First-principles data

Task: estimate the rev-vdW-DF2//r²SCAN+rVV10 result for the reaction [C2H5S]* + Ru(tmm)(CO)3 → [C2H5S]Ru(tmm)(CO)2* + CO (Ru(tmm)(CO)3 = tricarbonyl(trimethylenemethane)ruthenium) at a full inhibitor layer of ethanethiol (bound by EtSH → C2H5S* + ½ H2; 5.0 per nm²), less one molecule per cell, on clean TiN(100) surface (slab cell with a surface area of 1.78 nm²) (remark: not checked against measurements; an unconfirmed saddle).
Answer: ΔE‡ relative to the separated reactants 0.74 eV and E_TS − E_IS, with the adsorbed state as initial state (IS) 1.58 eV

Q: What does HSE06-D3(BJ)//r²SCAN+rVV10 give for the reaction O-H* + Mo(NMe2)4 → O-Mo(NMe2)3* + HNMe2 (Mo(NMe2)4 = tetrakis(dimethylamido)molybdenum) at a full inhibitor layer of acetylacetone (enol) (bound by Hacac + OH* → C5H7O2* + H2O; 3.6 per nm²) on amorphous Al2O3 with 7.2 OH per nm² (1.11 nm² cell) (remark: not checked against measurements; a surface atom is drawn up, over an unknown barrier; an unconfirmed saddle; one patch of a glass that a learned potential made; the slab has a lower form)?
A: The ΔE‡ relative to the separated reactants is 2.88 eV, the E_TS − E_IS, with the adsorbed state as initial state (IS) is 3.57 eV and the transition-state destabilization by the inhibitor (positive if raised), inhibited minus uninhibited surface at their respective best sites is 3.90 eV.

Q: What does optB88-vdW//r²SCAN+rVV10 give for the reaction N-H* + Mo(NtBu)2(NMe2)2 → N-Mo(NtBu)2(NMe2)* + HNMe2 (Mo(NtBu)2(NMe2)2 = bis(tert-butylimido)bis(dimethylamido)molybdenum) at a full inhibitor layer of acetic acid (bound by AcOH + NH2* → C2H3O2* + NH3; 4.3 per nm²) on amorphous Si3N4 with 4.3 NH2 and 4.3 NH per nm² (1.16 nm² cell) (remark: not checked against measurements; an unconfirmed saddle; its edge-sharing tetrahedra may be unusually reactive; one patch of a glass that a learned potential made; the slab has a lower form)?
A: The ΔE‡ relative to the separated reactants is 0.94 eV and the transition-state destabilization by the inhibitor (positive if raised), inhibited minus uninhibited surface at their respective best sites is 1.51 eV.

Q: What does rev-vdW-DF2//r²SCAN+rVV10 give for the reaction [C5H9N2]* + RuO4 → [C5H9N2]O2RuO2* at a full inhibitor layer of 1,3-dimethylimidazol-2-ylidene (bound by IMe + H* → C5H9N2*; 0.7 per nm²) on model SiOCH: methylated a-SiO₂, 2.8 Si-CH₃ nm⁻², 1.4 OH nm⁻² (slab cell with a surface area of 1.45 nm²) (remark: not checked against measurements; an unconfirmed saddle; one patch of a glass that a learned potential made; the slab may have a lower form)?
A: The ΔE‡ relative to the separated reactants is 0.27 eV and the E_TS − E_IS, with the adsorbed state as initial state (IS) is 0.62 eV.

Task: estimate the rev-vdW-DF2//r²SCAN+rVV10 result for the reaction Hf(OtBu)4 → C16H35HfO4* + H* (by C-H scission; Hf(OtBu)4 = tetrakis(tert-butoxo)hafnium) at a full inhibitor layer of trimethoxy(propyl)silane (bound by Si(nPr)(OMe)3 → SiC5H13O2* + CH2O* + ½ H2; 2.0 per nm²), less one molecule per cell, on bare W(110) (1.48 nm² cell) (remark: not checked against measurements; the reference layer relaxed to a lower form).
Answer: ΔE‡ relative to the separated reactants -0.34 eV, E_TS − E_IS, with the adsorbed state as initial state (IS) 0.74 eV, transition-state destabilization by the inhibitor (positive if raised), inhibited minus uninhibited surface at their respective best sites 1.88 eV and ΔE_rxn (separated reactants → adsorbed products) -1.60 eV

Task: estimate the r²SCAN+rVV10 result for the reaction [C7H5O]* + Hf(NMe2)4 → NMe2* + [C7H5O]Hf(NMe2)3* (Hf(NMe2)4 = tetrakis(dimethylamido)hafnium) at a full inhibitor layer of benzaldehyde (bound by benzaldehyde → C7H5O* + ½ H2; 2.5 per nm²) on bare Ru(0001) (1.57 nm² cell) (remark: not checked against measurements; from a constrained structure, not a true saddle).
Answer: ΔE‡ relative to the separated reactants 1.34 eV and E_TS − E_IS, with the adsorbed state as initial state (IS) 2.28 eV

Q: What does rev-vdW-DF2//r²SCAN+rVV10 give for the reaction Ru(EtCp)2 → C14H17Ru* + H* (by C-H scission, and then H2O leaves to the gas; Ru(EtCp)2 = bis(ethylcyclopentadienyl)ruthenium) at a full inhibitor layer of ethanol (bound by EtOH + OH* → C2H5O* + H2O; 5.6 per nm²), less one molecule per cell, on Cu2O(100) with 5.6 bridging OH per nm² (a model of copper's native oxide) (1.43 nm² cell) (remark: not checked against measurements; from a constrained structure, not a true saddle; the highest top is that of the by-product's leaving)?
A: The ΔE‡ relative to the separated reactants is 1.34 eV, the E_TS − E_IS, with the adsorbed state as initial state (IS) is 1.91 eV and the energy of an earlier top, at which the bonds change (relative to the separated reactants) is 1.08 eV.

Q: What does r²SCAN+rVV10 give for the reaction C5H7O2* + H2O → Hacac + OH* at a full inhibitor layer of acetylacetone (enol) (bound by Hacac → C5H7O2* + ½ H2; 2.7 per nm²) on bare Cu(111) (1.48 nm² cell) (remark: this method missed its lab check on layers' densities and losses; from a constrained structure, not a true saddle)?
A: The ΔE‡ relative to the separated reactants is -0.08 eV.